{"compound": "GaN", "system": "complex formed by interstitial H and Li substituting for Ga (H(i)–Li(Ga)), charge 0, spin 1/2, about Cs symmetry, nucleus: N with 3 Ga at 1.94 to 1.98 Å and 1 Li at 2.12 Å, with the most spin", "method": "HSE06 hybrid DFT", "¹⁴N A-tensor eigenvalue of smallest magnitude [MHz]": -10.4, "intermediate-magnitude principal value of the ¹⁴N hyperfine tensor [MHz]": -10.5, "largest-magnitude principal value of the ¹⁴N hyperfine tensor [MHz]": 95.7, "core polarisation term of the ¹⁴N isotropic HFCC [MHz]": -35.8}